| Crystal | Case | Theory | Remark | Initial-state chemical shift of the O 1s binding energy from its mean in the defect-free film [eV] | Defect-induced initial-state shift in the O 1s binding energy of the same atom [eV] |
|---|---|---|---|---|---|
| InGaZnO4 with an amorphous structure | O atom (bonded to 1 In and 2 Ga; 2.92 Å from the defect) at an O vacancy holding one H (charge -1; as H on metal; the missing O was bonded to 1 In, 1 Ga and 1 Zn; nearest metals In at 1.9 Å, Ga at 2.1 Å, Zn at 2.1 Å, Ga at 2.8 Å and Ga at 3.2 Å) | r²SCAN | not checked against measurements; a learned potential made the glass; it may ionize in a larger cell; metals trap two of the electrons, and in HSE06 such forms are almost never as stable as charge +1; without the cell's charged background, about 0.2 eV higher per unit of positive charge; with the core hole its sign may differ | 0.27 | 0.02 |